Task: estimate the DFT (r2SCAN) result for Na on Ta's site in ferroelectric LiTaO3 [R3c] (remark: this charge state isn't settled).
Answer: Bader charge on Na for defect charge state q = +1 0.86 e